Q: What does DFT (r2SCAN) give for TiCuSi₂ [P4/nmm, #129]?
A: The modulus of the copper nuclear quadrupole coupling e²Qq/h is 3.72 MHz and the Cu NQR frequency ν_NQR (highest line) is 1.86 MHz.

Q: What does r2SCAN+rVV10 give for SbICl₄ [P1, #1]?
A: The modulus of the iodine nuclear quadrupole coupling e²Qq/h is 2832 MHz and the I NQR frequency ν_NQR (highest line) is 846 MHz.